Calculated properties

Ca4Bi0.467Sb1.533O in I4/mmm, #139, random solid solution by HSE06 => calculated band gap including spin-orbit coupling 1.22 eV, calculated minimum direct energy gap 1.81 eV, calculated bandgap bowing coefficient b 0.03 eV, bowing parameter with spin-orbit coupling 0.19 eV
Mo0.897W0.103S2 in R3m, #160, random solid solution by r2SCAN+rVV10 => heat of mixing -0.6 meV atom⁻¹, interaction parameter of mixing Ω_mix -0.020 eV per shared site, calculated density 5.19 g/cc, unit-cell volume increase over the Vegard value 0.1 %